Calculated properties

At the r²SCAN+rVV10 with HSE06 band edges level, the Sb(0001)/1L WSe$_2$ junction (remark: this method failed a lab check: a barrier's change between two contacts, against spectra) shows a barrier height Φ$_{Bn}$ of 0.627 eV and a barrier height Φ$_{Bp}$ of 1.122 eV. At the r²SCAN with HSE06 band edges level, Nb4N5 on AlGaN2(000-1) (remark: this method failed its lab check) shows a barrier height Φ$_{Bn}$ of 2.05 eV and a barrier height Φ$_{Bp}$ of 2.13 eV. At the r²SCAN+rVV10 with HSE06 band edges level, a Nb$_5$B$_6$(010) contact to Cu$_2$O(111) (remark: this method failed a lab check: a barrier's change between two metals on one substrate) shows a barrier height Φ$_{Bn}$ of 0.85 eV and a barrier height Φ$_{Bp}$ of 1.10 eV. At the r²SCAN+rVV10 with HSE06 band edges level, In(101) on SiO2(100) (rutile structure) shows a barrier height Φ$_{Bn}$ of 1.88 eV. According to r²SCAN with HSE06 band edges, H-terminated diamond(110) covered by WSi$_2$ (remark: this method failed its lab check) has a barrier height Φ$_{Bn}$ of 4.91 eV and a barrier height Φ$_{Bp}$ of 0.39 eV. According to r²SCAN with HSE06 band edges, O-terminated diamond(100) covered by ErPt$_2$ (remark: this method failed its lab check; 4f levels left out) has a barrier height Φ$_{Bn}$ of 4.21 eV and a barrier height Φ$_{Bp}$ of 1.09 eV. According to r²SCAN with HSE06 band edges, AlGaAs$_2$(110) covered by PdCu$_3$ (remark: this method failed its lab check) has a barrier height Φ$_{Bn}$ of 1.00 eV and a barrier height Φ$_{Bp}$ of 0.74 eV. According to r²SCAN with HSE06 band edges, Pt3Si on 6H-SiC(000-1) (remark: this method failed its lab check) has a barrier height Φ$_{Bn}$ of 0.70 eV and a barrier height Φ$_{Bp}$ of 2.21 eV.